First-principles data

PBEsol ΔSCF on r2SCAN+rVV10 geometries predicts that a Fe atom (in C4FeO4; bonded to 4 C, and to O of the surface) of the adsorbed product of the step Fe(CO)5 → Fe(CO)4* + CO on hydroxylated monoclinic HfO2(-111), with 2.3 terminal OH and 2.3 bridging OH per nm² (coverage 0.76 per nm²) (remark: not checked against measurements; the product may have lower forms; less sure, as electrons probably drifted into a level that the hole pulls down; less sure for a transition metal in a compound) has a Fe 2p3/2 core-level shift with respect to Fe bound to 5 C atoms in gaseous Fe(CO)5 of -1.69 eV.